DFT results

| compound | symmetry | functional | result |
|---|---|---|---|
| In1 La1 O4 Rb1 Tl1 | P2/m | HSE06 | average distance between Tl and its 6 nearest neighbours 2.970 angstrom |
| CsTlCu2Ti2Se6 | Pm | r2SCAN | average distance between Tl and its 6 nearest neighbours 3.425 angstrom; average distance between Cs and its 6 nearest neighbours 3.507 angstrom |
| Al1 La3 Sn2 Tl3 | Cm | r2SCAN | average distance between Tl and its 6 nearest neighbours 3.083 angstrom; average distance between Al and its 6 nearest neighbours 3.033 angstrom |